Computed values

[PET-OMAD-S (machine-learned potential)] Ga2Al2As3Sb (R3m, no. 160): incompressibility = 59 GPa
[r2SCAN meta-GGA] Ba2TlSbO6 (I4/m) (remark: doubtful: the cell is unstable against strain in DFT): incompressibility = 130 GPa
[DFT (PBEsol)] BaAl2TiO6 (R-3, no. 148): incompressibility = 117 GPa
[PET-OMat-S (machine-learned potential)] YHfGa6 (P4/mmm, no. 123): incompressibility = 70 GPa
[DFT (PBEsol)] Cu3Ga2 (C2/m): incompressibility = 129 GPa
[DFT (PBEsol)] Ba5Sb2OSe (P4/mmm): incompressibility = 38 GPa
[SevenNet-0+D3(BJ) (machine-learned potential)] AgSbS2 (Pnma): incompressibility = 40 GPa
[WC] Mg3Se2Te (Imm2, no. 44): incompressibility = 44 GPa
[PET-OMAD-S (machine-learned potential)] CuAgB2S4 (I-4, no. 82): incompressibility = 111 GPa
[PET-OMAD-S (machine-learned potential)] Mg2Zn2Se3Te (R3m, no. 160): incompressibility = 49 GPa
[HSE06 hybrid DFT] Sc3ZnGa2 (P4/mmm, no. 123): incompressibility = 82 GPa
[DFT (PBEsol)] Mg2Ni (I4/mcm): incompressibility = 66 GPa
[DFT (PBEsol)] Ti2RhPtGa2 (P-6m2, no. 187): incompressibility = 179 GPa
[DFT (PBEsol)] SrMg2La (P4/mmm, no. 123): incompressibility = 27 GPa
[PET-OMAD-S (machine-learned potential)] MgZrAuAg (F-43m, no. 216): incompressibility = 108 GPa
[HSE06 hybrid DFT] YAgSn (F-43m, no. 216): incompressibility = 75 GPa